DFT results

r2SCAN+rVV10 run on P21/c-ZrO2, clamped to the polar phase's (011) plane at -1% biaxial strain, in its own lowest orientation finished: mean Bader charge on Zr atoms = 2.69 e, mean Bader charge on O atoms = -1.34 e
r2SCAN+rVV10 run on monoclinic (P21/c) HfO2 with Zr on 25% of the cation sites, with the dopants filling adjacent cation planes in turn, normal to the polar phase's a axis, stress-free, Hf24Zr8O64 cell finished: mean Bader charge on Zr atoms = 2.69 e, mean Bader charge on Hf atoms = 2.72 e, mean Bader charge on O atoms = -1.36 e
r2SCAN+rVV10 run on tetragonal P42/nmc phase of ZrO2 with 3.12% of the O sublattice left vacant without charge compensation, clamped to the polar phase's (001) plane at 0% biaxial strain, in its own lowest orientation, Zr32O62 cell finished: mean Bader charge on Zr atoms = 2.62 e, mean Bader charge on O atoms = -1.35 e
r2SCAN+rVV10 run on non-polar orthorhombic (Pbcn) HfO2 with Zr on 50% of the cation sites, with the dopants filling adjacent cation planes in turn, normal to the polar phase's c axis, stress-free, Hf16Zr16O64 cell finished: mean Bader charge on Zr atoms = 2.70 e, mean Bader charge on Hf atoms = 2.74 e, mean Bader charge on O atoms = -1.36 e
r2SCAN+rVV10 run on polar orthorhombic (Pca21) ZrO2 with S on 6.25% of the anion sites, stress-free, Zr32O60S4 cell finished: mean Bader charge on Zr atoms = 2.65 e, mean Bader charge on O atoms = -1.34 e, mean Bader charge on S atoms = -1.13 e
r2SCAN+rVV10 run on P42/nmc tetragonal ZrO2:N (3.12% of anion sites) with charge-compensating V_O (1.56% of O sites), clamped to the polar phase's (001) plane at -2% biaxial strain, in its own lowest orientation, Zr32O61N2 cell finished: mean Bader charge on Zr atoms = 2.68 e, mean Bader charge on O atoms = -1.35 e, mean Bader charge on N atoms = -1.74 e